DFT results

## ordered Sr0.5Ca0.5Pt2 in F-43m
r2SCAN results
free-carrier plasma frequency: 4.66 eV
vF,rms: 4.78 ×10⁵ m/s
ρλ: 11.9 ×10⁻¹⁶ Ω m²

## Y2BiIrO8 in Cmmm
r2SCAN results
log-log slope of magnetic moment versus volume: 0.26
hydrostatic bulk modulus: 155 GPa